Pb2MgTeO6 (Fm-3m) by HSE06 => computed E_g 4.1 eV
ScRhZn (I4mm, No. 107) by r2SCAN => D_calc 7.41 g/cm3, energy above the convex hull of competing phases 110 meV per atom, energy of cohesion 4.34 eV per atom, density of states at the Fermi level 0.42 per eV per atom
NdCuSb2 (P4/nmm, No. 129) by r2SCAN (remark: another defect is cheaper) => lowest antisite pair formation energy 3.39 eV
Cd3BeSe4 (I-42m, No. 121) by HSE06 => computed minimum direct band gap 2.02 eV, computed electronic band gap E_g with SOC included 1.88 eV, D_calc 5.42 g/cm3, energy above the convex hull of competing phases 29 meV per atom
Sc3MgAg4 (R-3m, No. 166), (01-18) slab by the study of adsorption in HSE06 (starting from r2SCAN's structures) => DFT-HSE06 adsorption energy of atomic oxygen -2.82 eV
Y8Ni8RuBi7 (F-43m, No. 216), (101) slab by r2SCAN => γ_surf 1.3 J/m²
La7Ag8RhO16 (R-3m, No. 166) by B3LYP => net magnetization 0.0 μ_B/atom
InAsSe (Pnma, No. 62) by a search for surface states (r2SCAN+rVV10) => computed band gap narrowing due to unoccupied surface states 0.00 eV, computed extent of occupied surface states into the band gap 0.00 eV, computed combined extension of occupied and unoccupied surface states into the gap 0.00 eV
TiTc2Sb (Fm-3m, No. 225), (110) slab by r2SCAN => γ_surf 2.1 J/m²
Mo2Fe3Si (P63/mmc), (11-20) surface, slab: large by r2SCAN => ΔE_O* (r2SCAN) -1.965 eV
BiF4 (I41/amd, No. 141) by r2SCAN => E_form -2.1 eV per atom
In2BiTe (P-3m1), (0001) surface by r2SCAN => WF 4.7 eV